Simulation summary

[r2SCAN meta-GGA] 3C-SrIrO3, single scandium impurity atom (remark: it replaces Ir): enthalpy of dissolution per solute atom at saturation = -0.44 eV, misfit volume ΔV = 3.4 Å³ per solute atom
[r2SCAN meta-GGA] awaruite (FeNi3), single ruthenium impurity atom (remark: it replaces Fe): enthalpy of dissolution per solute atom at saturation = 0.44 eV, misfit volume ΔV = 3.4 Å³ per solute atom, solute magnetic moment = 1.6 μB
[r2SCAN meta-GGA] ThCr2Si2-type SrCo2Si2, dilute B at the Si position (B_Si): enthalpy of dissolution per solute atom at saturation = 0.37 eV, misfit volume ΔV = -5.0 Å³ per solute atom
[r2SCAN meta-GGA] β-Mg17Al12, single antimony impurity atom (remark: it replaces Al): enthalpy of dissolution per solute atom at saturation = 1.41 eV, misfit volume ΔV = 11.3 Å³ per solute atom
[r2SCAN meta-GGA] η-Ta2N3 (Pnma), dilute Al solute (remark: it replaces Ta): enthalpy of dissolution per solute atom at saturation = 2.05 eV, misfit volume ΔV = -2.1 Å³ per solute atom
[r2SCAN meta-GGA] rhombohedral Ti5Si (R32), single lanthanum impurity atom (remark: it replaces Si): enthalpy of dissolution per solute atom at saturation = 2.12 eV, misfit volume ΔV = 17.6 Å³ per solute atom
[r2SCAN meta-GGA] H-phase Ti2AlC, dilute B at the C position (B_C): enthalpy of dissolution per solute atom at saturation = 0.99 eV, misfit volume ΔV = 2.4 Å³ per solute atom, strongest solute–vacancy binding energy among neighboring sites = 0.10 eV
[r2SCAN meta-GGA] tetragonal BaMg2Ge2 (I4/mmm), single phosphorus impurity atom (remark: it replaces Ge): enthalpy of dissolution per solute atom at saturation = 0.64 eV, misfit volume ΔV = 1.0 Å³ per solute atom
[r2SCAN meta-GGA] Ti6Ni16Si7 G-phase, single gallium impurity atom (remark: it replaces Si): enthalpy of dissolution per solute atom at saturation = 0.30 eV, misfit volume ΔV = 3.0 Å³ per solute atom
[r2SCAN meta-GGA] monoclinic Ni4Ge3Si (P21/m), single palladium impurity atom (remark: it replaces Ni): enthalpy of dissolution per solute atom at saturation = 0.33 eV, misfit volume ΔV = 5.6 Å³ per solute atom
[r2SCAN meta-GGA] hexagonal palladium silicide, single selenium impurity atom (remark: it replaces Si): enthalpy of dissolution per solute atom at saturation = 0.30 eV, misfit volume ΔV = 7.4 Å³ per solute atom
[r2SCAN meta-GGA] hexagonal Mo9Se11 (P63/m), single copper impurity atom (remark: it replaces Mo): enthalpy of dissolution per solute atom at saturation = 1.18 eV, misfit volume ΔV = -0.7 Å³ per solute atom
[r2SCAN meta-GGA] orthorhombic HfCoSi (Pnma), single arsenic impurity atom (remark: it replaces Si): enthalpy of dissolution per solute atom at saturation = 0.01 eV, misfit volume ΔV = 1.2 Å³ per solute atom
[r2SCAN meta-GGA] MnP-type NiSi (Pnma), dilute S solute (remark: it replaces Si): enthalpy of dissolution per solute atom at saturation = 1.69 eV, misfit volume ΔV = 2.0 Å³ per solute atom
[r2SCAN meta-GGA] tetragonal TaW7 (P4/mmm), single barium impurity atom (remark: it replaces Ta): enthalpy of dissolution per solute atom at saturation = 7.23 eV, misfit volume ΔV = 6.0 Å³ per solute atom
[r2SCAN meta-GGA] famatinite-type Cu3AsSe4, single germanium impurity atom (remark: it replaces As): enthalpy of dissolution per solute atom at saturation = -0.08 eV, misfit volume ΔV = -3.7 Å³ per solute atom
[r2SCAN meta-GGA] L12 MnNi3, single barium impurity atom (remark: it replaces Mn): enthalpy of dissolution per solute atom at saturation = 4.21 eV, misfit volume ΔV = 15.5 Å³ per solute atom
[r2SCAN meta-GGA] cubic LiMg2Ga (Fm-3m), single palladium impurity atom (remark: it replaces Ga): enthalpy of dissolution per solute atom at saturation = -0.48 eV, misfit volume ΔV = -5.9 Å³ per solute atom, strongest solute–vacancy binding energy among neighboring sites = -0.11 eV
[r2SCAN meta-GGA] cubic ScV2Al20 (Fd-3m), single sulfur impurity atom (remark: it replaces Al): enthalpy of dissolution per solute atom at saturation = 2.16 eV, misfit volume ΔV = 11.1 Å³ per solute atom
[r2SCAN meta-GGA] tetragonal Zr3Ge (P42/n), single phosphorus impurity atom (remark: it replaces Ge): enthalpy of dissolution per solute atom at saturation = -0.02 eV, misfit volume ΔV = -5.6 Å³ per solute atom
[r2SCAN meta-GGA] orthorhombic Ag3Sn, single selenium impurity atom (remark: it replaces Sn): enthalpy of dissolution per solute atom at saturation = 0.92 eV, misfit volume ΔV = -0.7 Å³ per solute atom
[r2SCAN meta-GGA] orthorhombic NbRuP (Pnma), single manganese impurity atom (remark: it replaces Nb): enthalpy of dissolution per solute atom at saturation = 0.33 eV, misfit volume ΔV = -1.3 Å³ per solute atom, solute magnetic moment = 3.7 μB
[r²SCAN+rVV10] tetragonal CaMnBi2 (P4/nmm), single arsenic impurity atom (remark: it replaces Bi): enthalpy of dissolution per solute atom at saturation = 0.35 eV, misfit volume ΔV = -10.8 Å³ per solute atom
[r2SCAN meta-GGA] cubic Ce3In (Pm-3m), single silicon impurity atom (remark: it replaces In): enthalpy of dissolution per solute atom at saturation = 0.23 eV, misfit volume ΔV = -19.9 Å³ per solute atom, solute magnetic moment = -0.1 μB
[r²SCAN+rVV10] hexagonal Sb2Te (P-3m1), dilute Sr solute (remark: it replaces Sb): enthalpy of dissolution per solute atom at saturation = 0.52 eV, misfit volume ΔV = 8.1 Å³ per solute atom
[r2SCAN meta-GGA] rock-salt tantalum mononitride, dilute Zr at the Ta position (Zr_Ta): enthalpy of dissolution per solute atom at saturation = -0.63 eV, misfit volume ΔV = 2.6 Å³ per solute atom
[r2SCAN meta-GGA] monoclinic Cu6Sn5 (C2/c), single arsenic impurity atom (remark: it replaces Sn): enthalpy of dissolution per solute atom at saturation = 0.36 eV, misfit volume ΔV = -4.5 Å³ per solute atom
[r2SCAN meta-GGA] cubic Zr3V3C (Fd-3m), dilute O at the C position (O_C): enthalpy of dissolution per solute atom at saturation = -0.69 eV, misfit volume ΔV = -4.2 Å³ per solute atom
[r2SCAN meta-GGA] hexagonal Zr3GaC2 (P63/mmc), single antimony impurity atom (remark: it replaces Ga): enthalpy of dissolution per solute atom at saturation = -0.67 eV, misfit volume ΔV = 3.0 Å³ per solute atom
[r2SCAN meta-GGA] C11b molybdenum disilicide, single titanium impurity atom (remark: it replaces Mo): enthalpy of dissolution per solute atom at saturation = 0.78 eV, misfit volume ΔV = 1.4 Å³ per solute atom
[r2SCAN meta-GGA] hexagonal Ni3In (P63/mmc), single aluminum impurity atom (remark: it replaces In): enthalpy of dissolution per solute atom at saturation = 0.15 eV, misfit volume ΔV = -6.3 Å³ per solute atom
[r2SCAN meta-GGA] C49 hafnium disilicide (Cmcm), single chromium impurity atom (remark: it replaces Hf): enthalpy of dissolution per solute atom at saturation = 1.56 eV, misfit volume ΔV = -4.8 Å³ per solute atom, solute magnetic moment = 2.8 μB